First-principles data

Ag2 In3(110) surface in #12, 9.0 Å film | optB88-vdW (remark: doubtful) | mean density of states in a window of roughly ±0.2 eV centred on EF 0.387 states/eV per atom
Hf3 N4 Zr2(110) surface in #12, 6.0 Å film | HSE | mean density of states in a window of roughly ±0.2 eV centred on EF 0.364 states/eV per atom